Simulation summary

We ran rev-vdW-DF2 on GaBAsP [No. 160] (+0.75% uniaxial strain along [1-100]) and found that its energy relative to the unstrained cell is 0.510 meV/atom and its uniaxial stress, positive in tension is 1.294 GPa.